{"formula": "Mn3Cd3Se4Te2", "sg": "P3m1, No. 156", "xc": "GGA-PBEsol", "remark": "not the ground state", "net magnetization [μ_B/atom]": 1.2}
{"formula": "FeWF6 (iron tungsten fluoride)", "sg": "Fm-3m, No. 225", "xc": "sX-LDA", "net magnetization [μ_B/atom]": 0.2}
{"formula": "hexagonal iron monogermanide", "xc": "LDA", "net magnetization [μ_B/atom]": 0.6, "experiment": "FeGe (B20, P213): saturation moment per atom 0.5 μB (bulk, field-saturated helimagnet)"}
{"formula": "Zr-Sc-Fe-Pt compound ZrSc2Fe3Pt6", "sg": "C2/m, No. 12", "xc": "GGA-PBEsol", "net magnetization [μ_B/atom]": 0.6}
{"formula": "Mn-Au-Ga compound MnAu2Ga", "sg": "Fm-3m, No. 225", "xc": "rSCAN", "net magnetization [μ_B/atom]": 1.1}
{"formula": "Mn-Co-Zn compound MnCo2Zn4", "sg": "R-3m, No. 166", "xc": "GAM", "net magnetization [μ_B/atom]": 0.9}
{"formula": "Rh-Ag compound RhAg2", "sg": "I4/mmm, No. 139", "xc": "HSEsol", "net magnetization [μ_B/atom]": 0.4}
{"formula": "Zr-Ta-Fe-Al compound ZrTaFeAl3", "sg": "R3m, No. 160", "xc": "LDA", "net magnetization [μ_B/atom]": 0.2}